Calculated properties

formula, symmetry, system, method, remark, result
Si(111) surface covered with adsorbed hydrogen, -, "reaction SiH3CH3(g) + H* → SiH2CH3* + H2(g) (exchange with a surface group; the two bonds swap partners) at a surface Si atom, in-plane supercell area 1.15 nm²", r2SCAN+rVV10, not checked against measurements, "activation barrier from the adsorbed state 2.38 eV; apparent barrier referenced to separated reactants 2.22 eV; reverse barrier height with respect to the products in their adsorbed state 2.45 eV; ΔE‡_overall, largest rise from any state to a subsequent one, desorption step included 2.38 eV"
cubic yttrium sesquioxide, -, "substitutional nitrogen on the oxygen site complexed with an yttrium monovacancy, charge +1, C1 symmetry, local vibrational mode: the highest of 3 found about its light atoms", PBEsol at r2SCAN's lattice, "its lab check passed, but had no case like this; the defect has a further local mode, which wasn't calculated", ω_harm 1052 cm⁻¹
"hexafluorobutadiene adsorbed on W(110), with half a layer of O in threefold hollows (2×1)", -, "coverage 0.88 per nm², intact", rev-vdW-DF2, -, shortest C-W bond length between adsorbate and surface 2.22 Å
m-hafnium(IV) oxide, -, "substitutional barium on the hafnium site complexed with substitutional sulfur on the oxygen site, net charge -1, electron spin 1/2, host O site with 3 bonds to Hf averaging 2.08 Å, symmetry close to C1", DD-PBE0 on HSE06 geometries, this charge is never the stable one, total spin population on the Ba atoms 0.03 electrons; total spin population on the Hf atoms 0.00 electrons; total spin population on the O atoms 0.41 electrons; total spin population on the S atoms 0.56 electrons
an extra In atom in amorphous In2O3, -, "charge +3, mean over cells", PBEsol on r2SCAN geometries, "not checked against measurements; a learned potential made the glass; may be too low, as a lower state was found", barrier to diffuse 10 Å from its lowest-energy site 1.89 eV
amorphous oxide with a metal composition of In:Ga:Zn = 1:2:1, -, "O atom (bonded to 2 In and 2 Zn; 3.45 Å from the defect) at interstitial H (charge -1; as H on metal; nearest metals In at 1.7 Å, Ga at 2.5 Å, Ga at 3.1 Å, Ga at 3.1 Å and In at 3.2 Å)", HSE06 on r2SCAN geometries, "such values missed their lab check; a learned potential made the glass; usually not the lowest form at this charge; the sign means little, as η is near 1", C_Q(¹⁷O) -2.14 MHz
F-terminated m-HfO2(-111) (18.3 F nm⁻²), -, "reaction Hf(CH3COO)3* + F* → Hf vacancy + HfF(CH3COO)3(g) at a top Hf atom (originally bonded to 6 F; already out on the surface, 6.3 Å from its lattice site), restructured surface, 1.31 nm² supercell", rev-vdW-DF2//r2SCAN+rVV10, "not checked against measurements; includes a rearrangement of the surface; the last uptake includes an O atom's return to its site; the surface has many rebuilt forms, and lower ones may exist; the surface is metastable, as it has a lower form", etch product desorption energy 3.20 eV
zincblende Si0.5Ge0.5, -, "substitutional boron on the germanium site complexed with a germanium monovacancy, chemically ordered alloy, total spin moment of 1 μ_B in the 0 charge state and 0 μ_B in the -1 charge state", DFT (r2SCAN), the same atoms are lower as another defect; the spin is unsure; a lower electronic state was found; from an extrapolated curve; such values missed their lab check, "E(q = 0, R_eq of q = -1) − E(q = 0, R_eq of q = 0) 0.26 eV; Huang–Rhys factor in charge state 0, starting from the geometry of charge state -1 19"
Si2H6(ads) → SiH3SiH2(ads) + H(ads) on Me-amd-precovered (2.5 nm⁻²) Rh(111), -, "1.57 nm² cell, Me-amd: N,N'-dimethylacetamidinate", optB88-vdW//rev-vdW-DF2, the same calculation in rev-vdW-DF2 missed its lab check on clean surfaces' barriers; an adsorbate has partly split; the saddle has no imaginary mode on a rigid slab; the saddle is mainly another motion than the bond's breaking; further bonds break past the saddle, reverse E_a relative to isolated adsorbed products 3.95 eV
a single W adatom on Ta(110) with Au in a quarter of its top layer, -, -, transition-state theory on PBEsol with r2SCAN+rVV10's prefactor, "not checked against measurements; the added element's arrangement is assumed; the prefactor is assumed, and may be tenfold off", adatom-surface atom exchange rate per path at 25 °C 5.8e-06 s⁻¹; adatom-surface atom exchange rate per path at 100 °C 0.021 s⁻¹; adatom-surface atom exchange rate per path at 250 °C 230 s⁻¹; adatom-surface atom exchange rate per path at 400 °C 41000 s⁻¹
clean Cu(110), -, "ordered monolayer of the phosphonic acid C18H39O3P (R-PO(OH)2 → RPO3H* + ½ H2, R = octadecyl), packing density 4.46 molecules/nm², 2 per supercell", BEEF-vdW on rev-vdW-DF2 geometries, this kind of calculation missed its lab check; such changes were mostly too negative; a thicker slab binds a little more weakly, Φ_coated − Φ_uncoated -0.31 eV
adsorbed In atom (In_ad) on free-standing monolayer 1T-ZrSe2, -, -, dielectric-dependent range-separated hybrid r2SCAN, "a shallow level, mostly set by the cell's size; depends on the cell's size; such values missed their lab check", (+1/0) CTL above the VBM 1.28 eV; (+1/0) CTL below the CBM 0.54 eV; ε(+1/0) − E_vac -5.22 eV
clean Mo(110), -, "band of the rock of CH2 bonded to two Mo and O (mixed with the twist of CH2 bonded to two Mo and O; one mode per cell) at the reacting site after the step OMe* → H2C=O* + H* (earlier: OMe is adsorbed alone), 1.1 nm² per periodic cell", r2SCAN+rVV10, such values missed their lab check in r2SCAN+rVV10; the product may have lower forms, harmonic vibrational wavenumber ν̃ 549 cm⁻¹; ν̃_harm with H replaced by ²H 395 cm⁻¹
wurtzite Al0.67Sc0.33N(0001) film sandwiched between two Pd(110) electrodes under short-circuit boundary conditions, -, "8 cation layers, minority cation in zigzag chains, fcc Pd lattice-matched to the film, sharp interfaces, monodomain, interface at the head of P", r2SCAN+rVV10, not checked against measurements; the electrode is strained by up to 5.6%; an electrode reconstructed, interfacial separation (outermost film cations to first electrode plane) 1.99 Å; Δz_buckling (first electrode layer) 0.60 Å; net Bader charge on the half of the electrode adjacent to the interface -4.81 e/nm²; Bader atomic charge averaged over the film's outermost N atoms -2.15 e; maximum vertical offset Δz of the film's N from its outermost cations (positive toward the electrode) -0.41 Å
the reaction AlH(acac)* → AlH* + acac* on Al/Cu-terminated η2-CuAl(001) (axes b < c < a), -, acac: acetylacetonate, rev-vdW-DF2, a much lower path may exist; DFT didn't follow the whole path, "Al-O separation at the saddle point for the dissociating bond 2.88 Å; ν‡ (magnitude of the imaginary frequency, fixed slab) 100 cm⁻¹; net QTAIM charge on the adsorbate in the transition state -1.45 e; ZPE correction to the forward barrier -0.03 eV"
SiH3 adsorbed on Si-terminated CoSi2(111) precovered with 1.3 iPr-amd per nm², -, "1.49 nm² cell, iPr-amd: N,N'-diisopropylacetamidinate", RPBE//rev-vdW-DF2, the same calculation in rev-vdW-DF2 missed its lab check on clean surfaces, formation energy relative to SiH4(g) and H2(g) -0.06 eV
orthorhombic lead(II) zirconate, -, platinum interstitial defect, DFT (r2SCAN), this charge state isn't settled, "nearest-neighbour Pt–O distance, charge state +5 2.05 Å"
gas-phase formation of In(CH3)2Br and CH4 from In(CH3)3 and HBr by protonolysis, -, -, ωB97M-V//ωB97X-D3(BJ), -, quantum tunnelling correction factor at 100 °C from the Eckart model for the highest transition state 1.3; quantum tunnelling correction factor at 200 °C from the Eckart model for the highest transition state 1.2; quantum tunnelling correction factor at 300 °C from the Eckart model for the highest transition state 1.1; quantum tunnelling correction factor at 400 °C from the Eckart model for the highest transition state 1.1
aqueous-phase scission of the silicon–nitrogen bond in SiF3-NHSi(CH3)3 (a molecular model for SiCN) by the OH⁻ ion, -, "with 3 extra explicit water molecules and 1 M etchant, via an associative route", r2SCAN-D4/SMD//B3LYP-D4, "this method missed its lab check; the change with temperature is unreliable; another path, with a much lower barrier, may be taken instead; ωB97M-V's Si-N barriers are far below those from measured etch rates", log10(k_Eyring/s⁻¹) per bond at 80 °C with 1 mol/L etchant 6.9
the aqueous cleavage of the Ge-Ge bond of GeH(GeH3)(OH)-GeH3 (a cluster model of germanium) by water (helped by NH3), -, "3 further explicit waters, etchant at 1 mol/L, associative path", PBE0-D3(BJ)/SMD//B3LYP-D4, this method missed its lab check; ωB97M-V's barriers for Ge and SiGe are far above those from measured etch rates, Gibbs energy of activation at 25 °C taken as the largest increase from the reactants or any preceding minimum 107.0 kJ mol⁻¹; log10(k_Eyring/s⁻¹) per bond at 25 °C with 1 mol/L etchant -6.0
anatase TiO2, I41/amd, "Co on Ti's site, net spin 1 μB at charge 0 and 2 μB at charge -1, in a metastable form at charge -1", r2SCAN + one-dimensional multiphonon theory with HSE06 coupling, "the same atoms are lower as another defect; a lower electronic state was found; the host also self-traps holes; other routes probably dominate; such values missed their lab check badly, and real capture can be far faster", "direct multiphonon hole capture cross-section at room temperature, charge state -1 2.8e-17 cm²"
association complex formed by SiH2Br2 and AlH3 in the gas phase before they exchange ligands to yield SiH3Br and AlH2Br, -, singlet spin state, PW6B95-D3(BJ)//ωB97X-D3(BJ), not checked against measurements, ΔH(298 K) relative to separated reactants -38.1 kJ mol⁻¹
amorphous SiO2 with 4.1 OH per nm², -, "B atom (in BHO; bonded to O, and to 2 O of the surface) of the adsorbed product of the step O-H* + O-B(OH)2* → (O)2B(OH)* + H2O (earlier: BCl3 binds at O-H and loses Cl as HCl, then H2O replaces the grafted group's Cl with OH, releasing HCl (twice)), coverage 0.69 per nm²", PBEsol ΔSCF on r2SCAN+rVV10 geometries, "its lab check passed, but had no case like this; one small patch, and a learned potential made the glass; the surface is metastable, as it has a lower form; the product may have lower forms", "B 1s binding energy (referenced to the vacuum level of the adsorbate-free surface, calibrated to one measured line) 199.10 eV"
gaseous ZrOF2, -, name: difluorooxozirconium, G0W0@ωB97X-D3(BJ)//ωB97X-D3(BJ), not checked against measurements, "BE of occupied level 1 (levels counted from the highest, degeneracies grouped) 11.6 eV; BE of occupied level 2 (levels counted from the highest, degeneracies grouped) 11.6 eV; BE of occupied level 3 (levels counted from the highest, degeneracies grouped) 12.0 eV; BE of occupied level 4 (levels counted from the highest, degeneracies grouped) 14.6 eV; BE of occupied level 5 (levels counted from the highest, degeneracies grouped) 14.9 eV; BE of occupied level 6 (levels counted from the highest, degeneracies grouped) 15.5 eV"